Computed values

r²SCAN predicts that a neutral titanium-on-beryllium antisite (Ti<sub>Be</sub>) in CsCl-type BeTi (64-atom supercell) (remark: doubtful: the moment doesn't fit the electron count, so bands are partly filled on this k-mesh) has a net μ<sub>spin</sub> per cell of 3.327 μ_B and a largest local magnetic moment (spin contribution) of 1.369 μ_B. BLYP+U predicts that an arsenic-on-selenium substitution (As<sub>Se</sub>) (site 2 of 2) in tetragonal ordered ZnS<sub>0.25</sub>Se<sub>0.75</sub> (space group P-4m2) (on 1 of 12 sublattice sites) (remark: doubtful) has a net μ<sub>spin</sub> per cell of 0.293 μ_B and a largest local magnetic moment (spin contribution) of 0.088 μ_B. r2SCAN+D3(BJ)-ATM predicts that a neutral nitrogen interstitial (N<sub>i</sub>) in tetragonal Zr<sub>2</sub>N<sub>2</sub>O (space group I4/mmm) (25-atom supercell) has a net μ<sub>spin</sub> per cell of 1 μ_B and a largest local magnetic moment (spin contribution) of 0.358 μ_B. PBEsol+D3(BJ) predicts that Br_Se in Ag₂BeGeSe₄ (space group I4̄) (1 in every 16 substituted) has a net μ<sub>spin</sub> per cell of 0.923 μ_B and a largest local magnetic moment (spin contribution) of 0.125 μ_B. LDA predicts that a boron-on-silicon substitution (B<sub>Si</sub>) in tetragonal ZrSiO<sub>4</sub> (space group I4<sub>1</sub>/amd) (on 1 of 8 sublattice sites) has a net μ<sub>spin</sub> per cell of 1 μ_B and a largest local magnetic moment (spin contribution) of 0.172 μ_B. HSE predicts that a neutral K interstitial in RbKPb2I6 (space group R3) (30-atom cell) (remark: doubtful) has a net μ<sub>spin</sub> per cell of 0.000 μ_B and a largest local magnetic moment (spin contribution) of 0.000 μ_B. r²SCAN predicts that a selenium-on-iodine substitution (Se<sub>I</sub>) (site 1 of 2) in rhombohedral Na<sub>2</sub>SrSnI<sub>6</sub> (space group R3) (on 1 of 18 sublattice sites) has a net μ<sub>spin</sub> per cell of 1 μ_B and a largest local magnetic moment (spin contribution) of 0.198 μ_B. PBEsol+SOC gives Ag substituting for W in scheelite-type BaWO4 (space group I41/a) (1 in 4) a net μ<sub>spin</sub> per cell of 2.991 μ_B, a largest local magnetic moment (spin contribution) of 0.555 μ_B and a magnitude of the largest atomic orbital magnetic moment of 0.011 μ_B. HSE predicts that a neutral Rb interstitial in RbHS (space group R3m) (36-atom cell) (remark: doubtful) has a net μ<sub>spin</sub> per cell of 1 μ_B. r²SCAN gives a platinum-on-nickel substitution (Pt<sub>Ni</sub>) in trigonal MnFePdNi (space group P3m1) (Pt doping level: 25%) (remark: doubtful) a net μ<sub>spin</sub> per cell of 28.93 μ_B. LDA gives a neutral fluorine monovacancy (V<sub>F</sub>) (4-fold site) in orthorhombic AgNi<sub>2</sub>GaF<sub>8</sub> (space group Cmmm) (24-atom supercell) a net μ<sub>spin</sub> per cell of 7 μ_B and a largest local magnetic moment (spin contribution) of 1.623 μ_B. GGA-PBEsol predicts that a neutral indium monovacancy (V<sub>In</sub>) (site 2 of 7) in rhombohedral In<sub>7</sub>NAs<sub>6</sub> (space group R3m) (42-atom supercell) (remark: doubtful: the moment doesn't fit the electron count, so bands are partly filled on this k-mesh) has a net μ<sub>spin</sub> per cell of 1.654 μ_B and a largest local magnetic moment (spin contribution) of 0.382 μ_B. GGA-PBEsol gives a germanium-on-indium substitution (Ge<sub>In</sub>) in a sheet of InS (on 1 of 18 sublattice sites) (remark: doubtful) a net μ<sub>spin</sub> per cell of 0.500 μ_B and a largest local magnetic moment (spin contribution) of 0.070 μ_B. GGA-PBEsol gives a mercury-on-lithium substitution (Hg<sub>Li</sub>) in monoclinic Li<sub>2</sub>Cu<sub>2</sub>TeO<sub>6</sub> (space group C2/m) (on 1 of 8 sublattice sites) (remark: doubtful: two programs disagree under PBEsol) a net μ<sub>spin</sub> per cell of 0.030 μ_B. BEEF-vdW gives Sb substituting for Zn (4-fold site) in Zn2HfO4 (space group Imma) (1 in 8) a net μ<sub>spin</sub> per cell of 0.999 μ_B and a largest local magnetic moment (spin contribution) of 0.285 μ_B. GGA-PBEsol gives a tungsten-on-tantalum substitution (W<sub>Ta</sub>) in orthorhombic Bi<sub>3</sub>TaO<sub>7</sub> (space group C222<sub>1</sub>) (on 1 of 4 sublattice sites) a net μ<sub>spin</sub> per cell of 1 μ_B. SOGGA predicts that a lutetium-on-scandium substitution (Lu<sub>Sc</sub>) in rhombohedral BaSc<sub>2</sub>Ni<sub>9</sub> (space group R-3m) (Lu doping level: 25%) (remark: doubtful) has a net μ<sub>spin</sub> per cell of 1.373 μ_B. GGA-PBEsol gives a gallium-on-tellurium substitution (Ga<sub>Te</sub>) in paratellurite (TeO<sub>2</sub>) (on 1 of 8 sublattice sites) (remark: doubtful: the moment doesn't fit the electron count, so bands are partly filled on this k-mesh) a net μ<sub>spin</sub> per cell of 0.724 μ_B and a largest local magnetic moment (spin contribution) of 0.053 μ_B. GGA-PBEsol gives an iron-on-silicon substitution (Fe<sub>Si</sub>) (site 2 of 2) in orthorhombic SiO<sub>2</sub> (space group Ibam) (on 1 of 12 sublattice sites) a net μ<sub>spin</sub> per cell of 4 μ_B and a largest local magnetic moment (spin contribution) of 2.911 μ_B. GGA-PBEsol gives Mg substituting for Sc (site 2 of 2) in YSc2GaN4 (space group Pm) (1 in 8) (remark: doubtful) a net μ<sub>spin</sub> per cell of 0.319 μ_B and a largest local magnetic moment (spin contribution) of 0.049 μ_B. r²SCAN predicts that a bismuth-on-sulfur substitution (Bi<sub>S</sub>) (site 3 of 3) in wurtz-stannite AgCd<sub>2</sub>GaS<sub>4</sub> (on 1 of 16 sublattice sites) has a net μ<sub>spin</sub> per cell of 1 μ_B. HISS gives a neutral Ni vacancy in 2H-AgNiO2 (space group P63/mmc) (32-atom cell) a net μ<sub>spin</sub> per cell of 4 μ_B. r²SCAN predicts that a magnesium-on-silicon substitution (Mg<sub>Si</sub>) in monoclinic Sr<sub>2</sub>SiO<sub>4</sub> (on 1 of 4 sublattice sites) has a net μ<sub>spin</sub> per cell of 2 μ_B and a largest local magnetic moment (spin contribution) of 0.609 μ_B. r2SCAN+D3(BJ)-ATM predicts that an indium-on-tungsten substitution (In<sub>W</sub>) in trigonal ordered W<sub>0.25</sub>Mo<sub>0.75</sub>Se<sub>1.75</sub>Te<sub>0.25</sub> (space group P3m1) (on 1 of 4 sublattice sites) (remark: doubtful) has a net μ<sub>spin</sub> per cell of 0.111 μ_B and a largest local magnetic moment (spin contribution) of 0.021 μ_B.